DFT results

* Pr5Si4 (P6/mmm): r2SCAN (remark: 4f moments left out) magnetization M 0.12 μB/atom
* GaAl5P6 (P31m): r2SCAN+rVV10 formation energy per atom -0.69 eV/atom
* BaZn₂Al₂N₄ (No. 83), (130) slab: r2SCAN specific surface energy 1.21 J/m²
* CuHg2AlTe4 (I-4): r2SCAN+rVV10 shear modulus 19 GPa, Young's modulus (Y) 51 GPa
* FeZr4Ru3Te4 (P-43m): r2SCAN+rVV10 shear modulus 71 GPa, Young's modulus (Y) 185 GPa
* Zr3Pt2CuInSn2 (Imm2), (031) surface: r2SCAN specific surface energy 1.66 J/m²
* TiMnIrAl (No. 119): r2SCAN maximum atomic magnetic moment μ_max 3.61 μ_B, magnetic polarization J 0.00 T, energy change from FM to the most stable non-FM ordering -184 meV per magnetic atom
* TlSr₂InV₂O₁₀ (No. 2), Va_O× center, O-rich limit: r2SCAN E_form 1.72 eV